Computed values

DFT (PBEsol) predicts that vacancy-mediated aluminum diffusion on the titanium sublattice in C54 titanium disilicide (space group No. 70) (path: the lowest for long-range travel within one plane) (remark: a rival form or path lies close; not checked against measurements) has a migration barrier at a hydrostatic volumetric strain of -1.5% of 4.228 eV, a migration barrier at a hydrostatic volumetric strain of +1.5% of 3.979 eV, an Em at -2% biaxial (001) in-plane strain of 4.331 eV, an Em at +2% biaxial (001) in-plane strain of 3.754 eV, a hopping barrier at ε = -1% under uniaxial stress σ ∥ [100] of 4.129 eV and a hopping barrier at ε = +1% under uniaxial stress σ ∥ [100] of 4.066 eV. transition-state theory on optB88-vdW//r2SCAN+rVV10 predicts that the reaction O-H* + HfCp(OMe)3 → O-Hf(C5H5)(OMe)2* + MeOH (HfCp(OMe)3 = (cyclopentadienyl)trimethoxohafnium) at a full inhibitor layer of bis(dimethylamino)dimethylsilane (bound by SiMe2(NMe2)2 + H* → SiC4H12N* + C2H7N; 1.7 per nm²), less one molecule per cell, on amorphous HfO2 with 6.7 OH per nm² (1.19 nm² cell, gas at 10 Pa) (remark: not checked against measurements; one patch of a glass that a learned potential made; with estimated vibrations) has an Arrhenius activation energy for reaction from the adsorbed state (250 °C) of 0.42 eV, a decadic logarithm of the rate coefficient in s⁻¹ for reaction out of the adsorbed state at 250 °C of 9.1, a log10 kr (reverse reaction, kr in s⁻¹) at 250 °C of 12.9 and a log10 of the fraction of impinging molecules that react at 250 °C of 0.0. hybrid DFT (HSE06) predicts that Se-substitutional Cr in freestanding ML 2H-WSe₂ (remark: a hybrid suits the metal reservoir poorly; not checked against measurements) has a formation energy when neutral (from bcc Cr and solid Se) of 3.51 eV. DFT (r2SCAN) gives Y substituting for Al at the (10-14) twin boundary in corundum Al2O3 (substituting on the most compressed Al site, charge 0, one solute atom per 0.67 nm²) (remark: not checked against measurements) an energy of the segregated solute minus that of the solute on a substitutional site in bulk Al₂O₃ of 0.47 eV. LAK ΔSCF on r2SCAN geometries predicts that an O atom (neighbours Ga at 1.81 Å (which has 4 O), In at 2.06 Å (5 O), In at 2.14 Å (5 O); 2.72 Å from the defect) at interstitial H (charge -1; as H on metal; nearest metals In at 1.8 Å, In at 2.0 Å, Ga at 3.0 Å, Ga at 3.0 Å and In at 3.1 Å) in amorphous InGaZnO4 (remark: not checked against measurements; a learned potential made the glass; usually not the lowest form at this charge; includes a lasting rearrangement of the glass; without the cell's charged background, about 0.2 eV higher per unit of positive charge) has an O 1s XPS binding energy shift vs. the mean over O atoms in the defect-free film of -0.38 eV. HISS + transition-state theory with a kT/h prefactor gives Ge_2O≡Ge dangling bond near the Ge(001)/GeO₂ interface (0.9 Å into the Ge from interface 1, total charge +1, reaction: Ge-H + H in a bond of the channel → bare Ge + H2) (remark: one path at one site in one model; more than one step, with one saddle converged; not checked against measurements) a log10 of the forward rate constant (s⁻¹) from the ZPE-corrected barrier at 125 °C of -4.0, a log10 of the forward rate constant (s⁻¹) from the ZPE-corrected barrier at 400 °C of 3.1, a zero-point-corrected log10 of the reverse reaction rate in s⁻¹ at 125 °C of -2.7 and a zero-point-corrected log10 of the reverse reaction rate in s⁻¹ at 400 °C of 3.9. B2GP-PLYP-D3(BJ)//ωB97X-D3(BJ) predicts that the gas-phase dissociation Y(tBu)Cl2 → Y(tBu)Cl + Cl (remark: not checked against measurements) has a bond dissociation energy (BDE) at 0 K of 5.39 eV. BEEF-vdW on rescaled rev-vdW-DF2 geometries predicts that outward migration of nitrogen at the Al/Sc-terminated (111) surface of Al₃Sc (1.1 N atoms/nm², from the most stable subsurface site within 2.15 Å of the surface to the most stable surface site) (remark: not checked against measurements) has an overall activation barrier Ea (not ZPE-corrected) of 0.38 eV. r2SCAN on r2SCAN+rVV10 geometries predicts that a C atom (in C2H6InO3; bonded to 3 H and O) of the adsorbed product of the step O-InMe2* + O3 → O-InMe(OOOMe)* (earlier: InMe3 binds at O-H and loses Me as CH4) on (101) face of alpha-cristobalite SiO₂ carrying 4.9 hydroxyls per square nanometre as single silanols (at a coverage of 0.61/nm²) (remark: the product may have lower forms) has a ground-state partial charge on C from Bader analysis of 0.42 e, a Q_Bader of C (final state, incl. core-hole charge) of -0.62 e and an increase in the adsorbate's Bader electron population with the core hole (an overestimate of the charge transfer) of 0.07. B2GP-PLYP-D3(BJ)//ωB97X-D3(BJ) gives the ionizing electron–Rh(O₂CH)₂ collision in the gas phase that yields the Rh(O₂CH) cation, a neutral O₂CH fragment and 2 free electrons (remark: not checked against measurements) a thermochemical reaction threshold ΔE(0 K) of 12.45 eV. RPBE//rev-vdW-DF2 gives the reaction Ti(N(CH3)2)3(Cp)* + H* → Ti(N(CH3)2)3* + CpH* on Al-terminated Al3Ti(110) (remark: only an estimate, as no saddle converged) an activation barrier from reactants adsorbed at infinite separation of 2.06 eV. DFT (r2SCAN) gives rhodium metal (Rh) (space group No. 225) (pure shear stress on the (111) plane in the [1̄1̄2] direction) a d(Rh–Rh) (most elongated Rh–Rh bond, shear strain γ = 17.5%) of 2.861 Å, a d(Rh–Rh) (most elongated Rh–Rh bond, shear strain γ = 21%) of 2.911 Å and a d(Rh–Rh) (most elongated Rh–Rh bond, shear strain γ = 24.5%) of 2.965 Å. r2SCAN molecular dynamics gives the recoil ejection of O from the surface of clean NiO(100) surface (outermost surface O, 5-fold coordinated to Ni, kicked straight out along the normal, lateral cell area 1.38 nm², 0 K) (remark: not checked against measurements) an outward kinetic energy of escaped oxygen (estimated, 7.579 eV recoil) of 0.38 eV and an outward kinetic energy of escaped oxygen (estimated, 9.989 eV recoil) of 2.79 eV. optB88-vdW//r2SCAN+rVV10 predicts that pivalic acid adsorbed on bare Cu(111) (0.88 nm² cell) (remark: not checked against measurements) has a molecular E_ads, negative for exothermic adsorption of -0.70 eV. RPBE//rev-vdW-DF2 gives breakdown of Mo(C₆H₆)(CO)₃* into Mo(C₆H₆)(CO)₂* and CO* on an Mo(110) surface carrying a preadsorbed O layer of 11.4 atoms per nm² (lateral cell area: 1.75 nm²) (remark: the layer has a lower arrangement that the search missed; the layer rearranges into a higher form than its reference, and a lower one may exist; the clean surface's cell may differ in width) a ΔETS relative to the clean surface (gas-phase reference for both) of 3.79 eV. ωB97M-V//ωB97X-D3(BJ) predicts that the gas-phase dissociative ionization e⁻ + MoO2Cl2(NHMe2) → MoO2Cl2 + HNMe2⁺ + 2 e⁻ (remark: not checked against measurements) has a thermochemical reaction threshold ΔE(0 K) of 9.13 eV. DFT (r2SCAN) gives (Mg, Hf)-codoped wurtzite AlN (12.5% and 12.5% of cation sites, respectively) with the dopants ordered into continuous columns parallel to c (Al₃₆Mg₆Hf₆N₄₈ supercell, cell shape and volume relaxed to zero stress) (remark: the same calculation in r2SCAN+rVV10 missed its lab check) a thickness coupling coefficient kt² of 11.5 %. HSE06 (relaxed in HSE06) predicts that N_O in amorphous In-Ga oxide (In:Ga = 1:2) (O site, original bond lengths 1.83 Å (Ga), 2.06 Å (In), 2.15 Å (In), Fermi energy at the CBM, relative to ½N₂ and ½O₂) (remark: a learned potential made the glass; not checked against measurements, and a related check on crystals missed; one site in one model) has a defect formation energy E^f[X^q] for q = +1 of 4.91 eV, a defect formation energy E^f[X^q] for q = 0 of 4.49 eV and a defect formation energy E^f[X^q] for q = -1 of 2.95 eV. DFT (r2SCAN) gives slip by 1/6[11-2] on (111) in AuCu₃ (space group No. 221) (slip between atomic layers 2.12 Å apart, 2% in-plane biaxial tension) a magnitude of the slip vector of 1.555 Å. vdW-DF2 gives clean RuO₂(110) with adsorbed O₂ (molecular adsorption, coverage 0.85 nm⁻²) (remark: the same calculation in r2SCAN+rVV10 missed its lab check) an E_ads (negative for stable adsorption) of -1.09 eV. DFT (PBEsol) gives wurtzite Al0.67Sc0.33N with B on 8.33% of the cation sites ((0001) film at 0% biaxial strain, one quasi-random Al28Sc16B4N48 cell) (remark: not checked against measurements) a cell length a of 3.252 Å and a lattice parameter c of 4.894 Å. PBE0-D3(BJ)/SMD//B3LYP-D4 with no outer waters gives complex formation in water (C₃H₄O₄ + [Ge(OH)₆]²⁻ → [Ge(C₃H₂O₄)(OH)₄]²⁻ + 2 H₂O) (ligand, in any protonation state: malonate) (remark: not checked against measurements, and ωB97M-V/SMD's mean absolute error on binding constants is 8.1 log units) a log10 equilibrium constant (25 °C) of 22.2. r2SCAN+rVV10 predicts that polar orthorhombic (Pca21) HfO2 with Sb on 18.8% of the cation sites and compensating vacancies on 4.69% of the O sites (stress-free, one quasi-random Hf26Sb6O61 cell) has an average Bader charge of Sb of 1.99 e, an average Bader charge of Hf of 2.72 e and an average Bader charge of O of -1.36 e. hybrid DFT (HSE06) gives the point defect Sn(Pb) in antiferroelectric PZO (Wyckoff site 4g, coordinated by 4 O atoms, average bond length 2.50 Å) a r_min(Sn–O), charge state q = +2 of 1.97 Å, an off-center distance of the Sn dopant, charge state +2 of 0.54 Å, a r_min(Sn–O), charge state q = 0 of 2.19 Å, an off-center distance of the Sn dopant, charge state 0 of 0.21 Å, a r_min(Sn–O), charge state q = -2 of 2.18 Å and an off-center distance of the Sn dopant, charge state -2 of 0.26 Å. rev-vdW-DF2 gives adsorbed CH₃O on the Ru/Si-terminated (110) surface of CsCl-type RuSi (remark: this method missed its lab check) an E_form (ref. CH₄(g), H₂O(g), H₂(g)) of 0.63 eV. r2SCAN-D4//ωB97X-D3(BJ) predicts that electron-impact cracking of InH₂I gas to InHI⁺ + H + 2e⁻ (remark: not checked against measurements) has a thermochemical reaction threshold ΔE(0 K) of 9.91 eV. rev-vdW-DF2//r2SCAN+rVV10 predicts that the etch step (*N)ZrF3 + H2O(g) → *NH + ZrF3(OH)(g) (H2O breaking the last Zr-N back bond; once the site has reacted with 2 HF; Zr in place of the reacting Si atom; the site also has a dative bond to *NH2) on (0001) surface of β-Si₃N₄ terminated by NH₂ (6.0 nm⁻²) and NH (6.0 nm⁻²) (1.50 nm² slab model) (remark: r2SCAN+rVV10 missed its lab check on barriers) has an activation energy from the adsorbed state of 0.58 eV, a barrier height relative to the separated reactants of 0.10 eV, an activation energy of the reverse reaction starting from the adsorbed products of 0.94 eV and an overall activation energy (maximum energy rise from any state to any later state, desorption included) of 1.52 eV. PBE0-D3(BJ)//ωB97X-D3(BJ) predicts that the ionizing electron–ZnH(NiPr₂) collision in the gas phase that yields the ZnH cation, a neutral NiPr₂ fragment and 2 free electrons (remark: not checked against measurements) has a thermochemical reaction threshold ΔE(0 K) of 10.87 eV. ωB97M-V without VV10//ωB97X-D3(BJ) gives gaseous SnF4(AsH3) (name: (arsine)tetrafluorotin) (remark: not checked against measurements) an average static electronic dipole polarizability of 10.1 Å³. rev-vdW-DF2 predicts that an overlayer of CHC species on the ZrSi₂(021) slab terminated by Si atoms (bulk axes c < a < b) (lateral cell area: 0.92 nm²) has a work function at a coverage of 5.5 per nm² of 4.24 eV, a mean atoms-in-molecules (Bader) net charge per adsorbate at 5.5 per square nanometre of -2.17 e, a work function at a coverage of 6.6 per nm² of 4.23 eV and a mean atoms-in-molecules (Bader) net charge per adsorbate at 6.6 per square nanometre of -2.15 e. transition-state theory on r2SCAN+rVV10 gives Ru/W(110) (single adatom, 3% biaxial tensile strain) (remark: not checked against measurements) a jump rate per path along the easiest diffusion direction at 25 °C of 0.0049 s⁻¹, a jump rate per path along the easiest diffusion direction at 100 °C of 4.0 s⁻¹, a jump rate per path along the easiest diffusion direction at 250 °C of 8400 s⁻¹ and a jump rate per path along the easiest diffusion direction at 400 °C of 580000 s⁻¹. r2SCAN+rVV10//rev-vdW-DF2 predicts that Al(Me-amd)Cl adsorbed on Al/Rh-terminated RhAl(110) (Me-amd: N,N'-dimethylacetamidinate) (remark: the same calculation in rev-vdW-DF2 missed its lab check) has a ΔE_form, energy zero set by solid Al and CH₄, NH₃, HCl and H₂ gases of 0.64 eV.